Computed values

| compound | space group | case | functional | remark | isotropic ⁶⁹Ga hyperfine coupling a [MHz] | axial ⁶⁹Ga hyperfine coupling b (A∥ = a + 2b) [MHz] |
|---|---|---|---|---|---|---|
| wurtzite GaN | P63mc | Fe on Ga's site next to interstitial H, charge 0, spin 2, about Cs symmetry, nucleus: Ga with 4 N at 1.94 to 1.96 Å, 2.93 Å from the atom with the most spin, mean of 2 alike | DD-PBE0 on HSE06 geometries | the isotropic part lacks core polarization | 8.34 | 0.89 |